DFT results

r2SCAN meta-GGA predicts that Ta5Nb4In2 (C2/m) has a computed electronic band gap Eg with SOC included of 0.00 eV.
r2SCAN meta-GGA gives SrPtP (P-6m2) a computed electronic band gap Eg with SOC included of 0.00 eV.
r2SCAN meta-GGA gives Nb2PtCu (P4/mmm) a computed electronic band gap Eg with SOC included of 0.00 eV.
r2SCAN meta-GGA gives Y12Ni5Bi (Immm) a computed electronic band gap Eg with SOC included of 0.00 eV.
r2SCAN meta-GGA predicts that TaFeIrAl (F-43m) has a computed electronic band gap Eg with SOC included of 0.00 eV.
r2SCAN meta-GGA predicts that Zr3Ir2PdZnAl2 (Amm2) has a computed electronic band gap Eg with SOC included of 0.00 eV.
r2SCAN+U predicts that SnTaV2O8 (Cmmm) has a computed electronic band gap Eg with SOC included of 0.00 eV.
r2SCAN+U gives Tl2FeSbO6 (P1) a computed electronic band gap Eg with SOC included of 0.00 eV.
HSE06 hybrid DFT predicts that YPdSb (P63mc) has a computed electronic band gap Eg with SOC included of 0.00 eV.
r2SCAN meta-GGA gives Ca2Pt4Ge3 (Cmce) a computed electronic band gap Eg with SOC included of 0.00 eV.
r2SCAN meta-GGA predicts that Ba2Sn3Sb (Fmmm) has a computed electronic band gap Eg with SOC included of 0.00 eV.
HSE06 hybrid DFT gives Y3Te4 (Pbam) a computed electronic band gap Eg with SOC included of 0.00 eV.